DFT results

We ran r2SCAN+rVV10 on monoclinic URh₂K₂Se₆ (C2/m, #12) and found that its barycentre of the filled part of the U 5f band referenced to the valence band edge E$_v$ is -0.49 eV, its selenium 4p occupation number per atom is 4.5 and its barycentre of the filled part of the Se 4p band referenced to the valence band edge E$_v$ is -3.11 eV.